Simulation summary

Ta(CH3)Cl adsorbed on Si-terminated TaSi2(10-12) / rev-vdW-DF2 / Ta-Cl bond length of the adsorbed species: 2.32 Å